Computed values

| Formula | Space group | System | Theory | Remark | Result |
|---|---|---|---|---|---|
| ZrAsH | No. 187 | (202̄1) facet | r²SCAN | - | specific surface energy 1.58 J/m² |
| ordered Mg₀.₈Hg₀.₂S | No. 166 | - | G0W0 with spin-orbit coupling | - | calculated band gap 2.07 eV |
| jeppeite (K₂Ti₆O₁₃) | - | gap: HSE06, wavelength: 589, thickness: 500 | r2SCAN with independent particles and HSE06's gap, where absorption reaches 1 per μm | by direct transitions alone, 0.07 eV above the indirect gap | threshold energy hν for an absorption coefficient of 1 per micron 4.61 eV |
| Heusler Co2MnSi | Fm-3m | - | time-dependent r2SCAN | - | main peak position of the TDDFT energy-loss function 23.4 eV |
| Fe6SiB2 | Immm | (112) surface | r²SCAN | - | WF 4.52 eV |
| Sc₅Rh₄Si₆ | No. 71 | - | r2SCAN+rVV10 | - | shear elastic modulus 74 GPa; elastic modulus (E) 189 GPa |
| BeAl₂SiN₄ | No. 121 | - | Boltzmann equation in r2SCAN | - | fraction of the phonon thermal conductivity carried by interband tunneling at 300 K (r2SCAN BTE) 0.29 %; r2SCAN Boltzmann-transport lattice thermal conductivity anisotropy (highest/lowest direction) at 300 K 1.16; lowest directional κL at 300 K (r2SCAN) 102 W/mK; r2SCAN BTE mode-averaged phonon linewidth normalized by frequency at 300 K 0.25 %; r2SCAN BTE lattice thermal conductivity at 300 K, averaged over x, y and z 107.46 W/mK |
| GaTi₈N₄ | No. 87 | (110) facet | r²SCAN | - | specific surface energy 2.14 J/m² |